TiTaAlC (P-3m1, No. 164); r²SCAN; average volume per atom 14.1 Å³/atom
Hf3C2N (I4/mmm, No. 139); GGA-PBEsol; average volume per atom 11.9 Å³/atom